With rev-vdW-DF2, we obtain for Zr on W's site beside O on Se's site in free-standing monolayer 2H-WSe2 (remark: not checked against measurements) a binding energy (positive if they attract) (between neutral defects) of 0.50 eV.
Calculations on the C_S + V_S pair on opposite faces of a free-standing 2H-MoS<sub>2</sub> monolayer with rev-vdW-DF2 (remark: not checked against measurements) yield a binding energy (positive if they attract) (between neutral defects) of 1.13 eV.
With HSE06, we obtain for W-site Ti paired with a neighbouring S vacancy in free-standing ML 2H-WS<sub>2</sub> (remark: not checked against measurements) a binding energy (positive if they attract) (between neutral defects) of 0.26 eV.